According to DFT (PBEsol), tin(IV) sulfide (SnS₂) in Fd3̄m, cubic has a double refraction (ne − no) of 0.000. Experiment gives SnS2 (CdI2 type, P-3m1) a size of the birefringence of 0.69 (single crystal, at 690 nm).
According to DFT (PBEsol), Al₂InSi₃C₃N₃ in P31m, trigonal (remark: doubtful: two programs disagree under PBEsol) has a double refraction (ne − no) of 0.043.
According to DFT (PBEsol), Zn₆SnO₈ in Fm3̄m, cubic has a double refraction (ne − no) of 0.000.
According to DFT (PBEsol), MgBe3Po4 in P-43m has a double refraction (ne − no) of 0.000.
According to DFT (PBEsol), Au₃TaSe₄ in P4̄3m, cubic has a double refraction (ne − no) of 0.000.
At the DFT (PBEsol) level, MgBe₇C₄ in P4̄3m, cubic shows a double refraction (ne − no) of 0.000.
At the DFT (PBEsol) level, B₄AsP₃ in P4̄3m, cubic shows a double refraction (ne − no) of 0.000.
According to GAM, Zr4Rh4Sb3As in P-43m has a double refraction (ne − no) of 0.000.